First-principles data

We ran DFT-r2SCAN on BaRhCu2 in R3m, #160 and found that its ρλ perpendicular to the c-axis is 11.58 10⁻¹⁶ Ω m² and its ρλ figure of merit for c-axis transport is 57.93 10⁻¹⁶ Ω m².
We ran r2SCAN+D3(BJ)-ATM on SiGe3S4Se4 in P1, #1 (remark: doubtful: it includes the strain energy of another functional's geometry) and found that its formation energy is -0.45 eV/atom.
When AgSc2In in P4/mmm, #123 is calculated with DFT-r2SCAN, the crystal density is 6.080 g cm⁻³, the average nearest-neighbor distance ⟨dNN⟩ is 3.027 Å, the lattice parameter along the a axis is 4.930 Å, the lattice parameter c is 3.514 Å and the mean bond length between the Ag site and its 12 nearest neighbours is 3.180 Å.
We ran DFT-r2SCAN on MgPb2Sn2Se5 in Imm2, #44 (remark: doubtful: the gap is so narrow that the bands may be inverted) and found that its hole effective mass (harmonic mean over directions) is 0.207 m₀.
When HfTaIn4 in P4/mmm, #123 (ε_biax = +2% in the (001) plane) is calculated with BLYP, the average volume per atom is 24.9 Å3/atom.
We ran LDA+SOC on MgYPdRh in F-43m, #216 and found that its density of states within about 0.2 eV of the Fermi energy is 0.480 states/eV per atom and its average band velocity magnitude at EF is 4.514 10⁵ m/s.
When ZnCdGe2P3As in P1, #1 is calculated with DFT-PBEsol, the formation energy is -0.13 eV/atom.
We ran DFT-PBEsol on In2SnTe5 in P1, #1 and found that its lowest Γ-point phonon frequency excluding acoustic modes (imaginary reported as negative) is 32.80 cm^-1.
When CaPS3 in R-3 is calculated with HSE06+D3, the lattice parameter along the a axis is 6.501 Å, the lattice parameter c is 19.89 Å, the crystal density is 2.289 g cm⁻³, the average nearest-neighbor distance ⟨dNN⟩ is 2.184 Å and the mean bond length at the P site for 4-fold coordination is 2.065 Å.
We ran DFT-PBEsol on Hf2CrMn3 in R-3m, #166 (+1.5% [1-100] uniaxial strain) and found that its density of states within about 0.2 eV of the Fermi energy is 0.939 states/eV per atom, its spin polarization near the Fermi level is 33.20 %, its highest spin moment of any atom is 1.061 Bohr magnetons, its energy difference ΔE with respect to the unstrained lattice is 1.745 meV atom⁻¹ and its σ (uniaxial, tension positive) is 2.813 GPa.
When SrYZn4 in Immm is calculated with DFT-r2SCAN, the formation energy is -0.31 eV/atom.
When Zn3STe2 in Imm2 is calculated with PET-OMat-S+D3(BJ) (machine-learned potential), the average volume per atom is 25.0 Å3/atom.
When Zr2PbAsTe2 in P-4m2, #115 is calculated with r2SCAN+rVV10+SOC, the density of states within about 0.2 eV of the Fermi energy is 0.352 states/eV per atom.
We ran DFT (LDA) on LaNi5Al2 in I4/mmm, #139 (remark: doubtful: it includes the strain energy of another functional's geometry) and found that its formation energy is -0.40 eV/atom.
We ran DFT-PBEsol on InGeTe2 in R-3m, #166 (ε_biax = -1.5% in the (0001) plane) and found that its ρλ perpendicular to the c-axis is 15.60 10⁻¹⁶ Ω m², its ρλ figure of merit for c-axis transport is 15.79 10⁻¹⁶ Ω m² and its average in-plane stress (tensile positive) is -0.952 GPa.
We ran DFT (LDA) on NbCuSe2 in P6_3mc, #186 and found that its density of states within about 0.2 eV of the Fermi energy is 0.077 states/eV per atom.